{"formula": "(101̄0) K₂NaBi surface", "sg": "P6₃/mmc", "case": "t_film = 9.8 Å", "xc": "DFT (r2SCAN)", "surface energy σ [J/m2]": 0.47}
{"formula": "(100) Sr₅O₄ surface", "sg": "I4/m", "case": "t_film = 8.2 Å", "xc": "DFT-LDA", "remark": "doubtful: it includes the strain energy of another functional's geometry", "surface energy σ [J/m2]": 0.70}
{"formula": "(110) Ag₃PTe₄ surface", "sg": "Pmn2₁", "case": "t_film = 11.3 Å", "xc": "HISS", "remark": "doubtful: it includes the strain energy of another functional's geometry", "surface energy σ [J/m2]": 0.11}
{"formula": "(110) TaRu₂Fe surface", "sg": "Fm3̄m", "case": "t_film = 6.5 Å", "xc": "vdW-DF2", "surface energy σ [J/m2]": 2.03}
{"formula": "Fe", "sg": "P6/mmm", "case": "(10-10) surface, 4.5 Å film", "xc": "SCAN+rVV10", "remark": "doubtful: it includes the strain energy of another functional's geometry", "surface energy σ [J/m2]": 1.50, "experimental value": "Fe (Im-3m): mean surface energy = 2 J/m²"}
{"formula": "TiMoSi4", "sg": "C2/m", "case": "(001) surface, 21.2 Å film", "xc": "HSE03", "remark": "doubtful: it includes the strain energy of another functional's geometry", "surface energy σ [J/m2]": 1.36}
{"formula": "(100) ordered Cd₀.₄Zn₀.₆Se surface", "sg": "I4̄m2", "case": "t_film = 8.2 Å", "xc": "DFT (PBEsol)", "surface energy σ [J/m2]": 0.36}
{"formula": "(100) NbNiSi₂ surface", "sg": "P4/nmm", "case": "t_film = 8.9 Å", "xc": "DFT (r2SCAN)", "remark": "doubtful", "surface energy σ [J/m2]": 2.45}
{"formula": "CsAuTeSe2", "sg": "C2/c", "case": "(001) surface, 10.9 Å film", "xc": "PET-OMat-S (machine-learned potential)", "surface energy σ [J/m2]": 0.06}
{"formula": "(100) Ni₂Ge₃O₈ surface", "sg": "C2/m", "case": "t_film = 4.7 Å", "xc": "DFT (r2SCAN)", "surface energy σ [J/m2]": 0.67}
{"formula": "HfTiAuCu", "sg": "P4mm", "case": "(110) surface, 4.6 Å film", "xc": "DFT (PBEsol)", "surface energy σ [J/m2]": 1.81}
{"formula": "(110) Rh₂Sn surface", "sg": "Pnma", "case": "t_film = 5.0 Å", "xc": "DFT (PBEsol)", "surface energy σ [J/m2]": 1.80}
{"formula": "(001) molybdenum disilicide surface", "sg": "Pnma", "case": "t_film = 12.5 Å", "xc": "r2SCAN+SOC", "surface energy σ [J/m2]": 2.77}
{"formula": "(001) Ba₂CoN₂ surface", "sg": "I4/mmm", "case": "t_film = 12.7 Å", "xc": "DFT (PBEsol)", "surface energy σ [J/m2]": 0.46}
{"formula": "(110) cubic cesium sodium iron chloride surface", "case": "t_film = 10.9 Å", "xc": "r2SCAN+rVV10", "remark": "doubtful: it includes the strain energy of another functional's geometry", "surface energy σ [J/m2]": 0.32}
{"formula": "(010) NbFeGe surface", "sg": "Pnma", "case": "t_film = 5.7 Å", "xc": "r2SCAN+rVV10", "remark": "doubtful: it includes the strain energy of another functional's geometry", "surface energy σ [J/m2]": 2.77}
{"formula": "(001) ScHfZr₂ surface", "sg": "Pnma", "case": "t_film = 12.8 Å", "xc": "DFT (r2SCAN)", "surface energy σ [J/m2]": 1.84}
{"formula": "TiTaMo2", "sg": "P4mm", "case": "(110) surface, 8.9 Å film", "xc": "hybrid DFT (HSE06)", "remark": "doubtful: it includes the strain energy of another functional's geometry", "surface energy σ [J/m2]": 2.60}
{"formula": "MgYAuCu", "sg": "F-43m", "case": "(110) surface, 7.1 Å film", "xc": "SevenNet-0 (machine-learned potential)", "surface energy σ [J/m2]": 0.77}
{"formula": "(010) YNiGa surface", "sg": "Pnma", "case": "t_film = 6.4 Å", "xc": "SevenNet-0 (machine-learned potential)", "surface energy σ [J/m2]": 1.14}
{"formula": "(100) ScRu₂Ga₂ surface", "sg": "P4/mbm", "case": "t_film = 7.0 Å", "xc": "DFT (PBEsol)", "surface energy σ [J/m2]": 2.22}
{"formula": "LaAu2ZnAl2", "sg": "P-3m1", "case": "(11-20) surface, 6.6 Å film", "xc": "DFT (r2SCAN)", "surface energy σ [J/m2]": 1.12}
{"formula": "(100) PbTe₃ surface", "sg": "P4/nmm", "case": "t_film = 11.2 Å", "xc": "DFT (PBEsol)", "surface energy σ [J/m2]": 0.35}
{"formula": "(110) chalcopyrite Ga₀.₅Al₀.₅As surface", "case": "t_film = 10.0 Å", "xc": "PET-OMat-S+D3(BJ) (machine-learned potential)", "surface energy σ [J/m2]": 0.89}
{"formula": "KAsF6", "sg": "C2/m", "case": "(001) surface, 4.2 Å film", "xc": "DFT (r2SCAN)", "surface energy σ [J/m2]": 0.07}
{"formula": "(110) Sc₃CoIn₂ surface", "sg": "P4/mmm", "case": "t_film = 4.5 Å", "xc": "hybrid DFT (HSE06)", "remark": "doubtful: it includes the strain energy of another functional's geometry", "surface energy σ [J/m2]": 1.31}
{"formula": "(100) HoFe₂B₂ surface", "sg": "I4/mmm", "case": "t_film = 3.6 Å", "xc": "DFT (PBEsol)", "surface energy σ [J/m2]": 2.43}
{"formula": "(110) Rh₅Pt surface", "sg": "P4/mmm", "case": "t_film = 5.7 Å", "xc": "PET-OMAD-S (machine-learned potential)", "surface energy σ [J/m2]": 2.49}
{"formula": "CrIr", "sg": "Pmma", "case": "(100) surface, 8.3 Å film", "xc": "hybrid DFT (HSE06)", "remark": "doubtful: it includes the strain energy of another functional's geometry", "surface energy σ [J/m2]": 2.65}
{"formula": "(110) cadmium oxide surface", "sg": "I4/m", "case": "t_film = 12.8 Å", "xc": "vdW-DF3-opt2", "remark": "doubtful: it includes the strain energy of another functional's geometry", "surface energy σ [J/m2]": 0.50, "experimental value": "CdO (Fm-3m): mean surface energy = 0.5 J/m² (rough surface enthalpy from heat of dissolution of powder, heat of solution calorimetry)"}
{"formula": "SrMoF6", "sg": "I4/m", "case": "(110) surface, 8.7 Å film", "xc": "SevenNet-0 (machine-learned potential)", "surface energy σ [J/m2]": 0.27}
{"formula": "(110) TiNbVIr surface", "sg": "F4̄3m", "case": "t_film = 8.7 Å", "xc": "HSE12s", "remark": "doubtful: it includes the strain energy of another functional's geometry", "surface energy σ [J/m2]": 2.63}